DFT results

| Compound | Symmetry | System | Functional | Remark | θD from elastic constants [K] | measured |
|---|---|---|---|---|---|---|
| ZrNbC2 | P4/mmm | - | PBEsol | - | 760.5 | - |
| FeSi2 | Fm-3m | - | PET-OMat-S (machine-learned potential) | - | 456.7 | FeSi2 (Cmce): Debye temperature 630 K (0 K, calorimetric, heat capacity) |
| TiO2-II | Pbcn | - | r2SCAN | - | 728.4 | TiO2 (rutile, P42/mnm): Debye temperature 760 K |
| In₇BAs₈ | Pmm2, No. 25 | - | PET-OMAD-S (machine-learned potential) | - | 237.2 | - |
| rock-salt sodium bromide | Fm3̄m, No. 225 | - | AM05 | - | 208.7 | Debye temperature 225 K (cubic, single crystal) |
| Au₂Sr | P6/mmm, No. 191 | - | PBE+D3(BJ) | - | 158.7 | - |
| NbTiC₂ | P4/mmm, No. 123 | - | r2SCAN | - | 873.4 | - |
| Ti | P6/mmm | - | PW91 | - | 473.2 | Ti (α, P63/mmc): Debye temperature 420 K (calorimetric) |
| GaN (gallium(III) nitride) | - | - | AM05 | - | 616.9 | Debye temperature 600 K (298 K) |
| CuGaS₂ (copper gallium disulfide) | R3̄m, No. 166 | - | LDA | - | 410.8 | CuGaS2 (I-42d): Debye temperature 356 K (single crystal) |
| AgYLiP₂ | Pmmm, No. 47 | - | vdW-DF-cx | - | 316.2 | - |
| InCu₂AlO₄ | P2/m, No. 10 | - | PBE | - | 444.1 | - |
| In2Al3SbAs4 | Cm | - | MACE-MPA-0 (machine-learned potential) | - | 261.7 | - |
| Al₂GaAs₃ | Cm, No. 8 | Cm site ordering, fraction of unlike pairs = 39% | GFN1-xTB (tight binding) | - | 304.0 | - |
| Cu (copper) | - | - | PBE | - | 346.7 | Debye temperature 343 K (low-temperature value) |
| Ni₃Y | Pm3̄m, No. 221 | - | r2SCAN | - | 369.9 | - |
| MoAg | R-3m | - | MACE-MPA-0 (machine-learned potential) | - | 207.8 | - |
| SiGe9 | Imm2 | - | PET-OMat-S (machine-learned potential) | - | 348.6 | - |
| SnNbGe2 | P-4m2 | - | RPBE | - | 122.4 | - |
| CuAu-ordered GaP₀.₅As₀.₅ | - | - | r2SCAN+D3(BJ) | - | 396.4 | - |
| PbCu2S2 | I4/mmm | - | r2SCAN | doubtful | 230.2 | - |
| PdPtBr₈ | Imm2, No. 44 | - | RPBE | - | 110.5 | - |
| TiPN3 | Amm2 | - | r2SCAN | - | 642.1 | - |
| Ga5As4Sb | Cm | - | MACE-MPA-0 (machine-learned potential) | - | 271.0 | - |